When MgZr<sub>2</sub>Ir<sub>3</sub> (P4/mmm) is calculated with r²SCAN, the lattice constant a is 3.321 Å and the lattice constant c is 9.259 Å. We ran PBEsol on normal spinel MgAl<sub>2</sub>O<sub>4</sub> and found that its lattice constant a is 8.106 Å. When it is measured, a = 8.086 Å (spinel, in two-phase Mg/Al oxide calcined at 1173 K, powder XRD).